Calculated properties

| crystal | space group | case | method | result |
|---|---|---|---|---|
| MoN | P3m1 | Si substituting for Mo, 1 in 18 | r2SCAN+SOC | density of states within about 0.4 eV of the Fermi level 0.508 states/eV per atom |
| D022 VAl3 | I4/mmm | - | LDA | density of states within about 0.4 eV of the Fermi level 0.279 states/eV per atom |
| Ba<sub>2</sub>SnBi<sub>2</sub> | No. 127 | neutral H<sub>i</sub>, cell size N<sub>atoms</sub> = 30 | r2SCAN+SOC | density of states within about 0.4 eV of the Fermi level 0.443 states/eV per atom |
| Mg<sub>9</sub>AlPd<sub>4</sub>Cu<sub>2</sub> | No. 8 | middle dopant–dopant configuration | PBEsol | density of states within about 0.4 eV of the Fermi level 0.339 states/eV per atom; interaction energy of the pair (negative for attraction) 0.006 eV |
| Ni<sub>2</sub>AuIn<sub>2</sub> | No. 156 | neutral Va<sub>Ni</sub> (next to 4 Au, 4 In and 3 Ni), cell size N<sub>atoms</sub> = 30 | PBEsol | density of states within about 0.4 eV of the Fermi level 0.579 states/eV per atom |
| Zr3Co2Ga4 | P-6 | - | PBEsol | density of states within about 0.4 eV of the Fermi level 0.562 states/eV per atom |
| Ti2Ta2GeSi | P4mm | - | r2SCAN | density of states within about 0.4 eV of the Fermi level 0.580 states/eV per atom |
| Ta<sub>4</sub>AlB<sub>10</sub> | No. 191 | - | HSE06 | density of states within about 0.4 eV of the Fermi level 0.211 states/eV per atom; shear modulus (Hill average) 170.6 GPa; Young's modulus (Hill average) 425.2 GPa; elastic constant C11 620.7 GPa; elastic constant C12 103.9 GPa; elastic constant C13 165.0 GPa |
| MgPtP | No. 26 | C<sub>P</sub> (site 1 of 2), substitution level 1/8 | r2SCAN+SOC | density of states within about 0.4 eV of the Fermi level 0.201 states/eV per atom |
| delta-HfN | - | - | HSE06 | density of states within about 0.4 eV of the Fermi level 0.256 states/eV per atom |
| CrPd14Te | P4/mmm | neutral Pd vacancy (site 4 of 5), 32-atom cell | r2SCAN | density of states within about 0.4 eV of the Fermi level 1.134 states/eV per atom; spin polarisation near the Fermi level 22.55 %; largest spin moment on one atom 3.521 μB |
| Ti<sub>6</sub>Ni<sub>7</sub>Al<sub>16</sub> | No. 225 | neutral Va<sub>Al</sub> (12-fold site), cell size N<sub>atoms</sub> = 29 | PBEsol | density of states within about 0.4 eV of the Fermi level 0.469 states/eV per atom |